Within PBEsol ΔSCF on r²SCAN+rVV10 geometries, a surface Hf atom (bonded to 6 O; 1.7 Å below the adsorbate-free surface's top heavy atom) beside intact adsorbed hexafluoroacetylacetone (enol) on aminated m-HfO₂(001) surface with bridging NH₂ and bridging OH coverages of 3.8 and 3.8 nm⁻², respectively (0.95 nm⁻² coverage) (remark: its lab check passed, but had no case like this; the surface is metastable, as it has a lower form; its calibration, in a metal, may not carry over; at best metastable, as a reacted form is lower; a bond of the surface opens; less sure for a transition metal in a compound) is found to have a binding energy Eb of the hafnium 4f7/2 level with respect to the vacuum level of the surface without adsorbates (calibrated to one measured line) of 20.46 eV.